Calculated properties

* GaAlSb2 in P-4m2, point defect B_i, ordered alloy, at the chemical-potential limit that minimizes the defect formation energy, μ_B = 0 eV referenced to the element: r2SCAN+rVV10 with HSE06 band edges (remark: a lower state may be missing; the guest may have taken a host atom's site; not checked against measurements) E_f(q = +1, E_F = E_VBM) 2.99 eV, formation energy with the Fermi level at midgap 3.53 eV
* monoclinic gallia, point defect P_O, 4i Wyckoff site, 3 Ga neighbours, mean distance 1.87 Å, most favourable growth conditions, Δμ_P = -0.64 eV and Δμ_O = -3.21 eV relative to the elemental phases: r2SCAN with HSE06 band edges (remark: an unsure finite-size correction; not checked against measurements) E_f(q = +7, E_F = E_VBM) -10.20 eV, E_f(q = +6, E_F = E_VBM) -8.82 eV, E_f(q = +5, E_F = E_VBM) -8.54 eV, formation energy with the Fermi level at midgap 1.94 eV